With DFT-r2SCAN, we obtain for SmCu2Al (P63/mmc) a lowest antisite pair formation energy of 0.65 eV.
With r2SCAN+rVV10, we obtain for orthorhombic Ag₂SiTe₃ (Imm2) a lowest antisite pair formation energy of 1.06 eV.
Calculations on orthorhombic La₂AlTe (Cmcm) with r2SCAN+rVV10 yield a lowest antisite pair formation energy of 1.00 eV.
With DFT-HSE06, we obtain for monoclinic Ag₂ZnIn₂S₅ (Cm) a lowest antisite pair formation energy of 0.06 eV.
Calculations on rhombohedral Fe₇Pt₆ (R-3m) with DFT-r2SCAN yield a lowest antisite pair formation energy of 0.07 eV.
Calculations on tetragonal SrCu₂Si₂ (I4/mmm) with DFT-r2SCAN yield a lowest antisite pair formation energy of 0.93 eV.
Calculations on RbInTe2 (I4/mcm) with DFT-r2SCAN yield a lowest antisite pair formation energy of 3.04 eV.
With r2SCAN+rVV10, we obtain for tetragonal ordered Hg₀.₇₅Zn₀.₂₅Te (I-42m) a lowest antisite pair formation energy of 0.05 eV.
Calculations on rhombohedral Mn₅Ni₈Sn₃ (R-3m) with DFT-r2SCAN yield a lowest antisite pair formation energy of 0.18 eV.
With DFT-r2SCAN, we obtain for orthorhombic Ni₂Ge (Pnma) a lowest antisite pair formation energy of 2.20 eV.
Calculations on tetragonal Ag₂CdGeS₄ (I-4) (elements: metals) with DFT-r2SCAN yield a lowest antisite pair formation energy of 0.25 eV.
With r2SCAN+rVV10, we obtain for monoclinic Bi₂AsS₂ (C2/m) a lowest antisite pair formation energy of 0.54 eV.